Calculated properties

In monomer at an A step (square microfacet) on Al(111) by transition-state theory on r²SCAN+rVV10 (remark: this method missed its lab check on barriers) → edge-diffusion jump rate per path along the base of the step at 25 °C 3.4e+08 s⁻¹, edge-diffusion jump rate per path along the base of the step at 100 °C 1.9e+09 s⁻¹, edge-diffusion jump rate per path along the base of the step at 250 °C 1.4e+10 s⁻¹, edge-diffusion jump rate per path along the base of the step at 400 °C 4.3e+10 s⁻¹
a single Pt adatom at an A step (with a square microfacet) of Ti(0001) by transition-state theory on r²SCAN+rVV10 with PBEsol's prefactor (remark: this method missed its lab check on barriers; the search for paths was incomplete) → edge-diffusion jump rate per path along the base of the step at 25 °C 12000 s⁻¹, edge-diffusion jump rate per path along the base of the step at 100 °C 540000 s⁻¹, edge-diffusion jump rate per path along the base of the step at 250 °C 4.2e+07 s⁻¹, edge-diffusion jump rate per path along the base of the step at 400 °C 4.7e+08 s⁻¹
Mn monomer at an A step (square microfacet) on Ir(111) by transition-state theory on r²SCAN+rVV10 (remark: this method missed its lab check on barriers) → edge-diffusion jump rate per path along the base of the step at 25 °C 940 s⁻¹, edge-diffusion jump rate per path along the base of the step at 100 °C 84000 s⁻¹, edge-diffusion jump rate per path along the base of the step at 250 °C 1.4e+07 s⁻¹, edge-diffusion jump rate per path along the base of the step at 400 °C 2.5e+08 s⁻¹
lone Pd adatom at a step of Ta(110) whose edge runs along a close-packed row by transition-state theory on r²SCAN+rVV10 with PBEsol's prefactor (remark: this method missed its lab check on barriers; the slab's magnetism may be an artefact) → edge-diffusion jump rate per path along the base of the step at 25 °C 4400 s⁻¹, edge-diffusion jump rate per path along the base of the step at 100 °C 240000 s⁻¹, edge-diffusion jump rate per path along the base of the step at 250 °C 2.4e+07 s⁻¹, edge-diffusion jump rate per path along the base of the step at 400 °C 3e+08 s⁻¹
lone Au adatom at a step of Ag(100) whose edge runs along a close-packed row by transition-state theory on PBEsol with r²SCAN+rVV10's prefactor (remark: the same calculation in r2SCAN+rVV10 missed its lab check on barriers) → edge-diffusion jump rate per path along the base of the step at 25 °C 460000 s⁻¹, edge-diffusion jump rate per path along the base of the step at 100 °C 1e+07 s⁻¹, edge-diffusion jump rate per path along the base of the step at 250 °C 3.4e+08 s⁻¹, edge-diffusion jump rate per path along the base of the step at 400 °C 2.4e+09 s⁻¹
lone Nb adatom at a step of W(110) whose edge runs along a close-packed row by transition-state theory on r²SCAN+rVV10 (remark: this method missed its lab check on barriers; the slab's magnetism may be an artefact) → edge-diffusion jump rate per path along the base of the step at 25 °C 1.5 s⁻¹, edge-diffusion jump rate per path along the base of the step at 100 °C 450 s⁻¹, edge-diffusion jump rate per path along the base of the step at 250 °C 290000 s⁻¹, edge-diffusion jump rate per path along the base of the step at 400 °C 1e+07 s⁻¹
Pd monomer at an A step (square microfacet) on Ni(111) by transition-state theory on RPBE (remark: the same calculation in r2SCAN+rVV10 missed its lab check on barriers) → edge-diffusion jump rate per path along the base of the step at 25 °C 6.1e+06 s⁻¹, edge-diffusion jump rate per path along the base of the step at 100 °C 8.5e+07 s⁻¹, edge-diffusion jump rate per path along the base of the step at 250 °C 1.7e+09 s⁻¹, edge-diffusion jump rate per path along the base of the step at 400 °C 8.9e+09 s⁻¹
a single Sn adatom at an A step (with a square microfacet) of Zn(0001) by transition-state theory on RPBE with r²SCAN+rVV10's prefactor (remark: the same calculation in r2SCAN+rVV10 missed its lab check on barriers) → edge-diffusion jump rate per path along the base of the step at 25 °C 1.2e+08 s⁻¹, edge-diffusion jump rate per path along the base of the step at 100 °C 8.8e+08 s⁻¹, edge-diffusion jump rate per path along the base of the step at 250 °C 8.1e+09 s⁻¹, edge-diffusion jump rate per path along the base of the step at 400 °C 2.8e+10 s⁻¹
Sb monomer at an A step (square microfacet) on Ru(0001) by transition-state theory on PBEsol (remark: the same calculation in r2SCAN+rVV10 missed its lab check on barriers) → edge-diffusion jump rate per path along the base of the step at 25 °C 200 s⁻¹, edge-diffusion jump rate per path along the base of the step at 100 °C 23000 s⁻¹, edge-diffusion jump rate per path along the base of the step at 250 °C 5e+06 s⁻¹, edge-diffusion jump rate per path along the base of the step at 400 °C 9.9e+07 s⁻¹
Ir monomer at an A step (square microfacet) on Hf(0001) by transition-state theory on r²SCAN+rVV10 with PBEsol's prefactor (remark: this method missed its lab check on barriers; the slab's magnetism may be an artefact) → edge-diffusion jump rate per path along the base of the step at 25 °C 0.00032 s⁻¹, edge-diffusion jump rate per path along the base of the step at 100 °C 0.50 s⁻¹, edge-diffusion jump rate per path along the base of the step at 250 °C 2200 s⁻¹, edge-diffusion jump rate per path along the base of the step at 400 °C 230000 s⁻¹
Pd monomer at an A step (square microfacet) on Re(0001) by transition-state theory on RPBE with r²SCAN+rVV10's prefactor (remark: the same calculation in r2SCAN+rVV10 missed its lab check on barriers) → edge-diffusion jump rate per path along the base of the step at 25 °C 4.3 s⁻¹, edge-diffusion jump rate per path along the base of the step at 100 °C 1100 s⁻¹, edge-diffusion jump rate per path along the base of the step at 250 °C 610000 s⁻¹, edge-diffusion jump rate per path along the base of the step at 400 °C 2e+07 s⁻¹
isolated Al adatom at the B-type step (triangular microfacet) on Pt(111) by transition-state theory on RPBE with PBEsol's prefactor (remark: the same calculation in r2SCAN+rVV10 missed its lab check on barriers) → edge-diffusion jump rate per path along the base of the step at 25 °C 8.5e+08 s⁻¹, edge-diffusion jump rate per path along the base of the step at 100 °C 4.4e+09 s⁻¹, edge-diffusion jump rate per path along the base of the step at 250 °C 2.9e+10 s⁻¹, edge-diffusion jump rate per path along the base of the step at 400 °C 8.2e+10 s⁻¹
isolated Ta adatom at the B-type step (triangular microfacet) on Pd(111) by transition-state theory on RPBE (remark: the same calculation in r2SCAN+rVV10 missed its lab check on barriers; the adatom is metastable, as it's lower once it enters or rearranges the surface; the slab's magnetism may be an artefact; the prefactor is assumed, and may be tenfold off) → edge-diffusion jump rate per path along the base of the step at 25 °C 2.1e+09 s⁻¹, edge-diffusion jump rate per path along the base of the step at 100 °C 1.3e+10 s⁻¹, edge-diffusion jump rate per path along the base of the step at 250 °C 1.2e+11 s⁻¹, edge-diffusion jump rate per path along the base of the step at 400 °C 4.1e+11 s⁻¹
single Hf adatom at a close-packed step of fcc Co(100) by transition-state theory on r²SCAN+rVV10 with RPBE's prefactor (remark: this method missed its lab check on barriers; the adatom is metastable, as it's lower once it enters or rearranges the surface) → edge-diffusion jump rate per path along the base of the step at 25 °C 1.6e+09 s⁻¹, edge-diffusion jump rate per path along the base of the step at 100 °C 6.1e+09 s⁻¹, edge-diffusion jump rate per path along the base of the step at 250 °C 2.8e+10 s⁻¹
lone Pd adatom at a step of Au(100) whose edge runs along a close-packed row by transition-state theory on r²SCAN+rVV10 (remark: this method missed its lab check on barriers) → edge-diffusion jump rate per path along the base of the step at 25 °C 7800 s⁻¹, edge-diffusion jump rate per path along the base of the step at 100 °C 430000 s⁻¹, edge-diffusion jump rate per path along the base of the step at 250 °C 4.2e+07 s⁻¹, edge-diffusion jump rate per path along the base of the step at 400 °C 5.4e+08 s⁻¹
single Rh adatom at a B-type step on Rh(111) with Sn in every other edge site by transition-state theory on RPBE with PBEsol's prefactor (remark: the same calculation in r2SCAN+rVV10 missed its lab check on barriers; the adatom is metastable, as it's lower once it enters or rearranges the surface; the added element's arrangement is assumed) → edge-diffusion jump rate per path along the base of the step at 25 °C 380 s⁻¹, edge-diffusion jump rate per path along the base of the step at 100 °C 34000 s⁻¹, edge-diffusion jump rate per path along the base of the step at 250 °C 5.6e+06 s⁻¹